| compound | system | functional | remark | result |
|---|---|---|---|---|
| Ta substituted at the Hf position in non-crystalline Hf41Si11N48 | mean value over the sites sampled | r2SCAN | not checked against measurements; a learned potential made the glass; the electronic state varies in some hops; sites were chosen for an easy hop of the host's atom | Em into a neighbouring V_Hf 1.84 eV; excess activation energy of vacancy-mediated hopping over Hf's own (hop barrier difference less vacancy binding) 0.20 eV |
| Ga substituted at the Hf position in non-crystalline Hf41Si11N48 | mean value over the sites sampled | PBEsol on r2SCAN geometries | not checked against measurements; a learned potential made the glass; some hops end in hardly any well; sites were chosen for an easy hop of the host's atom | Em into a neighbouring V_Hf 0.48 eV |
| La on Hf's site in amorphous Hf41Si11N48 | mean over sites | RPBE on r2SCAN geometries | not checked against measurements; a learned potential made the glass; some hops end in hardly any well; sites were chosen for an easy hop of the host's atom | Em into a neighbouring V_Hf 1.15 eV; excess activation energy of vacancy-mediated hopping over Hf's own (hop barrier difference less vacancy binding) -1.05 eV |